monoclinic ZnPbMg2Te4 in Pm, monoclinic / HSE06 hybrid DFT / onset of strong absorption (10 per μm): 2.554 eV / reflectance at 589 nm: 27.36 % / refractive index at 589 nm: 3.192 / extinction coefficient at 589 nm: 0.044 / refractive index at 193 nm: 1.807 / extinction coefficient at 193 nm: 2.093
Ru in Fm-3m, -1% biaxial strain in the (111) plane / r2SCAN meta-GGA / lattice constant a: 3.767 Å / density: 12.56 g/cm³ / mean distance to the nearest neighbour: 2.650 Å / shortest distance from Ru to its first shell of neighbours: 2.650 Å / longest distance from Ru to its first shell of neighbours: 2.677 Å / strain normal to the (111) plane: 0.535 %; vs measured: unstrained Ru (phase not stated): density 12.45 g/cm³ (one of several solid forms)
trigonal ReLi2I6 in P-31m, trigonal / r2SCAN+rVV10 (remark: not the ground state) / hole mass (harmonic mean over directions): 1.191 m_e / shear modulus (Hill average): 7.67 GPa / Young's modulus (Hill average): 19.44 GPa / elastic constant C11: 37.73 GPa / elastic constant C12: 9.80 GPa / elastic constant C13: 3.87 GPa
tetragonal Ga2In3As3Sb2 in I-4m2, tetragonal, -1.6% uniaxial deformation along [100] / sX-LDA / calculated band gap: 0.00 eV
tetragonal ScSe4 in P4/mcc, tetragonal / r2SCAN meta-GGA / formation energy: -0.85 eV/atom
orthorhombic Ni7PtCoMn3 in Pmm2, orthorhombic / HSE06 hybrid DFT / density of states within about 0.4 eV of the Fermi level: 0.363 states/eV per atom / spin polarisation near the Fermi level: -37.49 % / largest spin moment on one atom: 4.027 μB
orthorhombic VSi2C3 in Cmc21, orthorhombic, ordered, space group Cmc21, 33% unlike pairs / optB86b-vdW (remark: doubtful: it includes the strain energy of another functional's geometry) / formation energy: -0.06 eV/atom
rhombohedral AuPd in R-3m, rhombohedral, (11-20)-plane biaxial strain: +1.5% / EAM (force field) / volume: 16.0 Å³/atom